Calculated properties

CH₂C(O)O* dissociation into CH₂* and CO₂* on Cu(111) / RPBE//rev-vdW-DF2 (remark: not checked against measurements) / ΔE_rxn (species adsorbed separately): -0.08 eV
monoclinic Ga₂O₃, interstitial C atom, charge +2, C1 symmetry, local vibrational mode: the 2nd highest of 3, mainly a stretch of O-C / RPBE at r2SCAN's lattice (remark: its lab check passed, but had no case like this) / ω_harm: 1238 cm-1